1. tetragonal Ca2O7Ru2 (I4_1/amd, No. 141), substitutional tantalum on the ruthenium site (TaRu), 1-in-8 replacement: DFT (r2SCAN) density of states within about 0.4 eV of the Fermi level 0.595 states/eV per atom
2. 4Hb-S2Ta (P6_3/mmc, No. 194), substitutional antimony on the tantalum site (SbTa) (site 1 of 2), 1-in-12 replacement: DFT (r2SCAN) density of states within about 0.4 eV of the Fermi level 0.503 states/eV per atom